r2SCAN meta-GGA run on amorphous gallium zinc oxide with an atomic Ga:Zn ratio of 5:1, O atom (bonded to 3 Ga; 3.52 Å from the defect) at an O vacancy holding two H (charge 0; as two H on metals; the missing O was bonded to 2 Ga and 2 Zn; nearest metals Zn at 1.8 Å, Ga at 2.0 Å, Ga at 2.1 Å, Zn at 2.3 Å and Ga at 3.3 Å) (remark: not checked against measurements; a learned potential made the glass; with the core hole its sign may differ) finished: initial-state O 1s binding-energy shift (relative to its element's mean in the defect-free film) = -0.17 eV, initial-state O 1s binding-energy shift (relative to the same atom without the defect) = -0.09 eV
r2SCAN meta-GGA run on amorphous InGaZnO4 of low density (4.75 g/cm³), O atom (bonded to 2 In, 1 Ga and 1 Zn; 2.91 Å from the defect) at an O vacancy (charge +2; the missing O was bonded to 3 In and 1 Ga; nearest metals In at 2.4 Å, In at 2.6 Å, Ga at 2.7 Å, In at 3.0 Å and Zn at 3.6 Å) (remark: not checked against measurements; a learned potential made the glass; the structure isn't a minimum in HSE06; includes a lasting rearrangement of the glass; without the cell's charged background, about 0.2 eV higher per unit of positive charge; with the core hole its sign may differ) finished: initial-state O 1s binding-energy shift (relative to its element's mean in the defect-free film) = 0.37 eV, initial-state O 1s binding-energy shift (relative to the same atom without the defect) = 0.40 eV
r2SCAN meta-GGA run on amorphous gallium zinc oxide with an atomic Ga:Zn ratio of 1:5, O atom (bonded to 4 Zn; 3.26 Å from the defect) at an O vacancy (charge +2; the missing O was bonded to 1 Ga and 3 Zn; nearest metals Zn at 2.3 Å, Zn at 2.4 Å, Ga at 2.7 Å, Zn at 2.7 Å and Zn at 3.2 Å) (remark: not checked against measurements; a learned potential made the glass; without the cell's charged background, about 0.2 eV higher per unit of positive charge; with the core hole its sign may differ) finished: initial-state O 1s binding-energy shift (relative to its element's mean in the defect-free film) = 0.24 eV, initial-state O 1s binding-energy shift (relative to the same atom without the defect) = 0.37 eV
r2SCAN meta-GGA run on amorphous In-Ga-Zn-O (In:Ga:Zn = 1:1:2), O atom (neighbours Zn at 1.84 Å (which has 4 O), Zn at 1.98 Å (4 O), Zn at 2.03 Å (4 O), In at 2.24 Å (5 O); 2.6 Å from the defect) at an O vacancy holding two H (charge 0; as two H on metals; the missing O was bonded to 2 In and 2 Zn; nearest metals Zn at 2.1 Å, Zn at 2.2 Å, In at 2.2 Å, In at 2.5 Å and Zn at 3.5 Å) (remark: not checked against measurements; a learned potential made the glass; with the core hole its sign may differ) finished: initial-state O 1s binding-energy shift (relative to its element's mean in the defect-free film) = -0.31 eV, initial-state O 1s binding-energy shift (relative to the same atom without the defect) = -0.33 eV
r2SCAN meta-GGA run on a-In2O3, O atom (bonded to 4 In; 3.34 Å from the defect) at interstitial H (charge -1; as H on metal; nearest metals In at 1.9 Å, In at 2.0 Å, In at 2.8 Å, In at 2.8 Å and In at 3.3 Å) (remark: not checked against measurements; a learned potential made the glass; usually not the lowest form at this charge; without the cell's charged background, about 0.2 eV higher per unit of positive charge; with the core hole its sign may differ) finished: initial-state O 1s binding-energy shift (relative to its element's mean in the defect-free film) = 0.10 eV, initial-state O 1s binding-energy shift (relative to the same atom without the defect) = -0.10 eV
r2SCAN meta-GGA run on amorphous indium gallium oxide with an atomic In:Ga ratio of 2:1, O atom (bonded to 1 In and 3 Ga; 3.98 Å from the defect) at an O vacancy (charge 0; the missing O was bonded to 2 In and 1 Ga; nearest metals In at 1.5 Å, In at 1.8 Å, Ga at 1.9 Å, Ga at 3.5 Å and In at 3.6 Å) (remark: not checked against measurements; a learned potential made the glass; with the core hole its sign may differ) finished: initial-state O 1s binding-energy shift (relative to its element's mean in the defect-free film) = -0.14 eV, initial-state O 1s binding-energy shift (relative to the same atom without the defect) = 0.00 eV
r2SCAN meta-GGA run on amorphous In-Ga-Zn-O (In:Ga:Zn = 3:1:2), O atom (bonded to 2 In and 2 Zn; 3.38 Å from the defect) at an O vacancy (charge +2; the missing O was bonded to 1 In, 1 Ga and 2 Zn; nearest metals Zn at 2.6 Å, Zn at 2.9 Å, Ga at 3.1 Å, In at 3.1 Å and In at 3.4 Å) (remark: not checked against measurements; a learned potential made the glass; includes a lasting rearrangement of the glass; without the cell's charged background, about 0.2 eV higher per unit of positive charge; with the core hole its sign may differ) finished: initial-state O 1s binding-energy shift (relative to its element's mean in the defect-free film) = 0.17 eV, initial-state O 1s binding-energy shift (relative to the same atom without the defect) = 0.32 eV
r2SCAN meta-GGA run on amorphous indium gallium oxide with an atomic In:Ga ratio of 1:2, O atom (bonded to 3 Ga; 2.41 Å from the defect) at an O vacancy holding one H (charge +1; as H on metal; the missing O was bonded to 4 Ga; nearest metals Ga at 1.8 Å, Ga at 2.0 Å, Ga at 2.2 Å, Ga at 2.2 Å and Ga at 3.3 Å) (remark: not checked against measurements; a learned potential made the glass; without the cell's charged background, about 0.2 eV higher per unit of positive charge; with the core hole its sign may differ) finished: initial-state O 1s binding-energy shift (relative to its element's mean in the defect-free film) = 0.20 eV, initial-state O 1s binding-energy shift (relative to the same atom without the defect) = 0.11 eV
r2SCAN meta-GGA run on amorphous In-Ga-Zn-O (In:Ga:Zn = 4:2:3), O atom (bonded to 2 In and 1 Ga; 2.80 Å from the defect) at an O vacancy holding one H (charge +1; as H on metal; the missing O was bonded to 1 In, 1 Ga and 1 Zn; nearest metals Ga at 1.8 Å, In at 2.1 Å, Zn at 2.4 Å, In at 3.2 Å and Zn at 3.3 Å) (remark: not checked against measurements; a learned potential made the glass; without the cell's charged background, about 0.2 eV higher per unit of positive charge; with the core hole its sign may differ) finished: initial-state O 1s binding-energy shift (relative to its element's mean in the defect-free film) = 0.38 eV, initial-state O 1s binding-energy shift (relative to the same atom without the defect) = 0.26 eV
r2SCAN meta-GGA run on a-Ga2O3, O atom (bonded to 3 Ga; 2.70 Å from the defect) at interstitial H (charge -1; as H on metal; nearest metals Ga at 1.5 Å, Ga at 2.7 Å, Ga at 2.9 Å, Ga at 3.1 Å and Ga at 3.4 Å) (remark: not checked against measurements; a learned potential made the glass; usually not the lowest form at this charge; without the cell's charged background, about 0.2 eV higher per unit of positive charge; with the core hole its sign may differ) finished: initial-state O 1s binding-energy shift (relative to its element's mean in the defect-free film) = -0.45 eV, initial-state O 1s binding-energy shift (relative to the same atom without the defect) = 0.00 eV
r2SCAN meta-GGA run on amorphous In-Ga-Zn-O (In:Ga:Zn = 2:2:1), O atom (bonded to 2 In and 1 Ga; to 3 In and 1 Ga without the defect; 3.65 Å from the defect) at interstitial H (charge -1; as a hydroxyl; nearest metals Ga at 2.4 Å, In at 2.6 Å, In at 2.6 Å, In at 2.6 Å and In at 2.9 Å) (remark: not checked against measurements; a learned potential made the glass; it may ionize in a larger cell; metals trap two of the electrons, and in HSE06 such forms are almost never as stable as charge +1; without the cell's charged background, about 0.2 eV higher per unit of positive charge; with the core hole its sign may differ) finished: initial-state O 1s binding-energy shift (relative to its element's mean in the defect-free film) = -0.43 eV, initial-state O 1s binding-energy shift (relative to the same atom without the defect) = -0.27 eV
r2SCAN meta-GGA run on amorphous In-Ga-Zn-O (In:Ga:Zn = 5:1:6), O atom (bonded to 1 In and 2 Zn; 3.72 Å from the defect) at an O vacancy (charge +2; the missing O was bonded to 2 In and 1 Ga; nearest metals In at 2.2 Å, Ga at 2.5 Å, Zn at 3.2 Å, Zn at 3.3 Å and In at 3.3 Å) (remark: not checked against measurements; a learned potential made the glass; includes a lasting rearrangement of the glass; without the cell's charged background, about 0.2 eV higher per unit of positive charge; with the core hole its sign may differ) finished: initial-state O 1s binding-energy shift (relative to its element's mean in the defect-free film) = -0.10 eV, initial-state O 1s binding-energy shift (relative to the same atom without the defect) = 0.03 eV
r2SCAN meta-GGA run on amorphous In-Ga-Zn oxide (In:Ga:Zn = 10:1:1), O atom (bonded to 3 In; to 4 In without the defect; 3.26 Å from the defect) at interstitial H (charge -1; as a hydroxyl; nearest metals In at 2.5 Å, In at 2.8 Å, In at 2.8 Å, Ga at 2.8 Å and Zn at 2.9 Å) (remark: not checked against measurements; a learned potential made the glass; it may ionize in a larger cell; metals trap two of the electrons, and in HSE06 such forms are almost never as stable as charge +1; includes a lasting rearrangement of the glass; without the cell's charged background, about 0.2 eV higher per unit of positive charge; with the core hole its sign may differ) finished: initial-state O 1s binding-energy shift (relative to its element's mean in the defect-free film) = -0.13 eV, initial-state O 1s binding-energy shift (relative to the same atom without the defect) = -0.64 eV
r2SCAN meta-GGA run on amorphous In-Ga-Zn oxide (In:Ga:Zn = 3:1:1), O atom (bonded to 3 In and 1 Ga; 3.68 Å from the defect) at an O vacancy (charge +2; the missing O was bonded to 3 In; nearest metals In at 2.6 Å, In at 2.6 Å, In at 2.7 Å, In at 3.1 Å and In at 3.5 Å) (remark: not checked against measurements; a learned potential made the glass; without the cell's charged background, about 0.2 eV higher per unit of positive charge; with the core hole its sign may differ) finished: initial-state O 1s binding-energy shift (relative to its element's mean in the defect-free film) = 0.16 eV, initial-state O 1s binding-energy shift (relative to the same atom without the defect) = 0.01 eV
r2SCAN meta-GGA run on amorphous In-Ga-Zn-O (In:Ga:Zn = 3:2:1), O atom (bonded to 1 In, 1 Ga and 1 Zn; 3.77 Å from the defect) at an O vacancy holding one H (charge -1; as H on metal; the missing O was bonded to 2 In and 1 Zn; nearest metals In at 2.0 Å, Zn at 2.3 Å, In at 2.5 Å, Ga at 2.8 Å and Ga at 3.4 Å) (remark: not checked against measurements; a learned potential made the glass; it may ionize in a larger cell; metals trap two of the electrons, and in HSE06 such forms are almost never as stable as charge +1; without the cell's charged background, about 0.2 eV higher per unit of positive charge; with the core hole its sign may differ) finished: initial-state O 1s binding-energy shift (relative to its element's mean in the defect-free film) = -0.82 eV, initial-state O 1s binding-energy shift (relative to the same atom without the defect) = 0.06 eV
r2SCAN meta-GGA run on amorphous In-Ga oxide (In:Ga = 1:1), O atom (bonded to 2 In and 1 Ga; 3.38 Å from the defect) at interstitial H (charge -1; as a hydroxyl; nearest metals Ga at 2.4 Å, In at 2.6 Å, In at 2.7 Å, Ga at 2.8 Å and Ga at 2.9 Å) (remark: not checked against measurements; a learned potential made the glass; the structure isn't a minimum in HSE06; metals trap two of the electrons, and in HSE06 such forms are almost never as stable as charge +1; includes a lasting rearrangement of the glass; without the cell's charged background, about 0.2 eV higher per unit of positive charge; with the core hole its sign may differ) finished: initial-state O 1s binding-energy shift (relative to its element's mean in the defect-free film) = -0.22 eV, initial-state O 1s binding-energy shift (relative to the same atom without the defect) = 0.26 eV